Calculated properties

Calculations on In_Hf defect near the interface between amorphous HfO2 and the amorphous InGaZn4O7 beneath it (layer: amorphous HfO2, distance from interface 2: 2.0 Å, bonded atoms: 8 O) with HSE06 (remark: one site in one model; shallow levels aren't counted; includes a wider rearrangement of the stack) yield an equilibrium charge state for EF = E_VBM of a-InGaZn4O7 of 1 e and a q(EF = E_CBM), a-InGaZn4O7 of -1 e.

Calculations on the reaction N-H* + B(OEt)3 → N-B(OEt)2* + EtOH (first ligand exchange) on (0001)-oriented beta-Si3N4 with surface concentrations of 6.0 NH2/nm2 and 6.0 NH/nm2 (simulation cell of area 1.50 nm²) with HSE06-D3(BJ)//r2SCAN+rVV10 yield a calculated initial band gap Eg of the thin slab with its surface states of 4.14 eV, an E_HOMO (slab, vs. vacuum, before reaction) of -4.87 eV, a slab LUMO energy relative to vacuum before the reaction step of -0.73 eV, a calculated electronic gap of the thin slab model with its surface states in the TS structure of 4.28 eV, a calculated post-reaction bandgap of the thin slab with surface states included and any volatile product desorbed of 4.21 eV and a highest occupied level of the slab relative to the vacuum level after the reaction and removal of any gaseous product of -4.98 eV.

Calculations on the reaction Si2H6* → SiH3SiH2* + H* on Si-terminated NiSi2(111) precovered with 15.6 Ni per nm² (1.15 nm² cell) with optB88-vdW//rev-vdW-DF2 (remark: the same calculation in rev-vdW-DF2 missed its lab check on clean surfaces' barriers; the surface itself rearranges; an adsorbate has partly split) yield an activation barrier relative to the adsorbed reactant of 0.63 eV.

With DD-r2SCAN + one-dimensional multiphonon theory with HSE06 coupling, we obtain for a complex of a substitutional silicon impurity at the gallium site and a fluorine interstitial in indium gallium zinc oxide (InGaZnO4) (#10) (cation-ordered structure, total magnetic moment 2 μB for q = +2 and 1 μB for q = +1) (remark: the same atoms are lower as another defect; the pair isn't bound at some charges; other routes probably dominate; such values missed their lab check badly, and real capture can be far faster) a direct multiphonon-emission cross section for valence-band hole capture at room temperature, q = +1 of 3.5e-20 cm².

With RPBE//rev-vdW-DF2, we obtain for CH2CH(CH2)NH2(ads) on NiAl(100) with Al termination (remark: the same calculation in rev-vdW-DF2 missed its lab check) a formation energy relative to CH4(g), NH3(g) and H2(g) of 1.89 eV.

Calculations on vacancy-compensated antipolar Pbca-HfO2 (6.25 cation% Al, 6.25 cation% Gd, 3.12% of O sites vacant) (relaxed lattice parameters and positions (zero stress), one Hf28Al2Gd2O62 SQS, no configurational averaging) with r2SCAN (remark: not checked against measurements; the polar phase is strongly distorted) yield a relative energy with respect to the ferroelectric Pca2_1 phase of -8.9 meV per formula unit.

With PBEsol ΔSCF on r2SCAN+rVV10 geometries, we obtain for a C atom (bonded to 2 H, C and Al; one of 2 alike) of intact adsorbed AlEt3 on clean AlN(10-10) slab (surface coverage 1.08 nm⁻²) (remark: its lab check passed, but had no case like this; partly dissociated, with a bond stretched by over 18%; at best metastable, as a reacted form is lower) a C 1s binding energy (referenced to the vacuum level of the adsorbate-free surface, calibrated to one measured line) of 288.69 eV.

Calculations on gas-phase ligand exchange between ZrCl4 and BBr3 to form ZrBrCl3 and BBr2Cl with transition-state theory with Eckart tunneling on ωB97M-V//ωB97X-D3(BJ) (remark: not checked against measurements) yield a log₁₀ reaction probability per collision (100 °C, high-pressure limit) of -6.3, a log₁₀ reaction probability per collision (200 °C, high-pressure limit) of -6.1, a log₁₀ reaction probability per collision (300 °C, high-pressure limit) of -6.0 and a log₁₀ reaction probability per collision (400 °C, high-pressure limit) of -5.9.

Calculations on the band of the Ge-H stretch of GeH bonded to three Si (2 modes per cell) at the reacting site before the step H* + H* → H2(g) (at two neighbouring top atoms (Ge-H and Ge-H)) on H-covered Si(111) surface (simulation cell of 1.2 nm²) with PBEsol yield an average interatomic distance in the bonds that stretch of 1.548 Å.

Calculations on the aqueous cleavage of the Zr-O bond of Zr(OH)F2-OZr(OH)3 (a cluster model of ZrO2) by HF2⁻ (3 further explicit waters, etchant at 1 mol/L, a path on which the metal first binds the new group) with ωB97M-V/SMD//B3LYP-D4 (remark: this method missed its lab check; the change with temperature is unreliable; the metal has fewer neighbors than in many solids, so may react far more easily than its film; the metal may hold too few waters; ωB97M-V's barriers on metals are below measured ones; forms with a further bridge, which can be much lower, were left out) yield a ΔG‡ at 80 °C (maximum rise in G from the reactants or any prior minimum) of 46.1 kJ/mol and a log10 of the reaction rate per bond in 1/s from the Eyring equation at 80 °C with 1 M etchant of 6.0.

With CCSD(T)//ωB97X-D3(BJ), we obtain for the gas-phase ion-pair formation e⁻ + SnMe3Et → SnMe3⁻ + C2H5⁺ + e⁻ (remark: not checked against measurements) a reaction threshold energy from thermochemistry at 0 K of 9.31 eV.

Calculations on the etch step ClF3(g) → ClF2 (on 1 Al and 1 O) + F (on 1 Al) (ClF3 breaking its Cl-F bond) on amorphous-phase Al2O3 with a clean, unfunctionalized surface (in-plane cell area of 1.11 nm²) with r2SCAN+rVV10 (remark: not checked against measurements; a lower product lies off this path; one patch of a glass that a learned potential made) yield an E_rxn (product minus isolated reactants) of -3.75 eV.

Calculations on a manganese interstitial in ordered ZnSe0.25S0.75 (#215) (alloy with an ordered atomic arrangement) with HSE06 (remark: a lower state may be missing; less sure for a partly filled d or f shell; the host's gap may be too narrow; this method missed its lab check) yield a (+/2+) thermodynamic transition level above the valence band edge of 2.16 eV and a (+/2+) thermodynamic transition level below the conduction band edge of 0.87 eV.

With HSE06, we obtain for a complex of a substitutional carbon impurity at the oxygen site and a substitutional silicon impurity at the hafnium site in monoclinic hafnium dioxide (#14) (on O bonded to 3 Hf at 2.08 Å on average, magnetization 1 μB per cell at charge +3 and 0 μB per cell at charge +2) (remark: it has rearranged away from the named sites; the host also self-traps holes; such barriers missed their lab check, and real ones can be far lower) an Eb,p (classical, CC diagram, q = +2 before capture) of 0.27 eV and a Marcus barrier for valence-band hole capture by the +2 charge state of 0.27 eV.

Calculations on a bilayer of WSSe (S-W-Se from the bottom) on WSSe (Se-W-S from the bottom) midway between AbA BcB and AbA CaC stacking (under a vertical pressure of 8 GPa, sites lettered from the bottom, anions in capitals) with r2SCAN+rVV10 (remark: not checked against measurements) yield an energy (enthalpy) difference with respect to the AbA BcB configuration of 57.10 meV per unit cell and a vertical distance between the nearest atomic planes of adjacent layers of 2.677 Å.

With PBEsol, we obtain for the band of the rock of CH3 bonded to Si (the highest in wavenumber of 3 such; 3 modes per cell) at the reacting site after the step SiMe3(NMe2) → SiMe3* + NMe2* on bare GaN(10-10) (1.0 nm² cell) (remark: not checked against measurements; the product may have lower forms; rough, from few k-points) an infrared band strength per cell, summed over the two in-plane axes of 520 km/mol.